According to SCAN, YAgTiS4 (Imma) has a volume of 21.9 Å³/atom.

According to PBEsol, InAlGaPdIr2Ta3 (#6) has a volume of 15.9 Å³/atom.

According to HSE06, BaTiF6 (R-3m) has a volume of 14.6 Å³/atom.

According to PBEsol, Nb4Si4Bi3Sb (#107) has a volume of 18.8 Å³/atom.